{"compound": "amorphous-phase AlF3", "system": "reaction AlI* + 2 F* → Al vacancy + AlF2I(g) at a top Al atom (originally bonded to 5 F), surface unit cell of 1.39 nm²", "method": "rev-vdW-DF2//r²SCAN+rVV10", "remark": "not checked against measurements; one site of one small amorphous model", "desorption energy of the etch product [eV]": 3.53}
{"compound": "Si28B6P4O75 model of BPSG with three B and two P for every 14 Si", "system": "reaction Si-O + H2 → Si-H + H-O of one molecule with one Si-O bond, a single typical 1.62 Å bond between the attacked Si (bound to 4 O) and the leaving O (bound to 2 Si, bond angle 143°)", "method": "r²SCAN+rVV10", "remark": "the glass is a bond-switching model", "zero-point correction to the energy of the molecule beside the bond before it reacts (relative to the free gas and the empty glass) [eV]": 0.10, "zero-point correction to the reaction energy (from the free gas and the empty glass) [eV]": 0.25}
{"compound": "cubic boron arsenide", "system": "substitutional silicon on the arsenic site (SiAs), charge -1, atom: B with 1 Si at 2.03 Å and 3 As at 2.07 Å, 2.0 Å from the defect", "method": "HSE06 ΔSCF on r²SCAN geometries", "remark": "such values missed their lab check, which had only other elements", "core-level B 1s binding-energy shift (relative to the perfect crystal) [eV]": -1.13}
{"compound": "amorphous indium gallium zinc oxide with an atomic ratio of In:Ga:Zn = 1:3:2", "system": "Ga atom (bonded to 4 O; 3.83 Å from the defect) at an O vacancy (charge 0; the missing O was bonded to 2 In, 1 Ga and 1 Zn; nearest metals In at 1.4 Å, Ga at 1.6 Å, In at 2.5 Å, Zn at 2.6 Å and Ga at 3.7 Å)", "method": "DFT-r2SCAN", "remark": "such values missed their lab check; a learned potential made the glass", "quadrupole coupling C_Q of ⁷¹Ga [MHz]": 17.9, "field-gradient asymmetry η": 0.46}
{"compound": "amorphous In-Ga-Zn oxide (In:Ga:Zn = 2:1:1)", "system": "Ga atom (bonded to 4 O; 3.71 Å from the defect) at an O vacancy holding one H (charge +1; as H on metal; the missing O was bonded to 1 In, 1 Ga and 1 Zn; nearest metals Ga at 1.8 Å, In at 2.3 Å, Zn at 2.6 Å, Ga at 3.3 Å and Zn at 3.5 Å)", "method": "LAK on r²SCAN geometries", "remark": "such values missed their lab check; a learned potential made the glass; the sign means little, as η is near 1", "quadrupole coupling C_Q of ⁷¹Ga [MHz]": 12.8}
{"compound": "amorphous WN with one W atom replaced by In", "system": "unweighted average over sites", "method": "RPBE on r²SCAN geometries", "remark": "not checked against measurements; a learned potential made the glass; only 1 site gave a value; sites were chosen for an easy hop of the host's atom", "binding energy to a neighbouring W vacancy (positive if they attract) [eV]": 0.47, "activation energy of the vacancy hop relative to W's own (barrier difference less binding) [eV]": -1.86}
{"compound": "Au + C2H4 dissociation channel of the isolated Au(C2H4) molecule", "method": "B2GP-PLYP-D3(BJ)//ωB97X-D3(BJ)", "remark": "not checked against measurements", "bond dissociation energy at 0 K [eV]": 0.55}
{"compound": "gas-phase dissociative electron attachment e⁻ + SiMe2(nBu) → SiMe2⁻ + nBu", "method": "r²SCAN-D4//ωB97X-D3(BJ)", "remark": "not checked against measurements", "thermochemical threshold energy at 0 K [eV]": 1.97}
{"compound": "reaction H2O2 + Al(OH)2(OAl(OH)2(H2O))(H2O) → Al(OH)2(OOH)(H2O) + Al(OH)3(H2O) in water", "system": "non-ionized species at 1 mol·L⁻¹ in pure water, solvent not modeled explicitly", "method": "ωB97M-V/SMD//B3LYP-D4", "remark": "checked against only a few measurements", "Gibbs energy of reaction at 25 °C [kJ/mol]": 50.1, "electronic energy of reaction [kJ/mol]": 64.4}
{"compound": "C6* chain cleavage to CCCC* and C2* over Al/Sc-terminated Al3Sc(111)", "system": "chain-C6: a chain of bare carbon atoms", "method": "rev-vdW-DF2", "remark": "this method missed its lab check", "activation barrier from the adsorbed reactant [eV]": 1.27}
{"compound": "adsorbed CH3NH2 on Al/Co-terminated CoAl(110)", "method": "detailed balance with unit sticking on rev-vdW-DF2", "remark": "this method missed its lab check on binding energies", "log10 of the desorption rate constant in s⁻¹ (200 °C)": 6.0, "log10 of the desorption rate constant in s⁻¹ (300 °C)": 7.8, "log10 of the desorption rate constant in s⁻¹ (400 °C)": 9.1}
{"compound": "beta-Si3N4", "space_group": "P63/m", "system": "vacancy of N next to a vacancy of Si, on the N site with 3 Si neighbours at a mean 1.73 Å, net spin 0 μB at charge -1 and 1 μB at charge -2, in a metastable form at charge -1", "method": "HISS", "remark": "one charge is never the lowest (negative U)", "mass-weighted displacement ΔQ between the charge states (-1/-2) [amu^½ Å]": 1.33, "largest displacement of an atom between the charge states (-1/-2) [Å]": 0.20}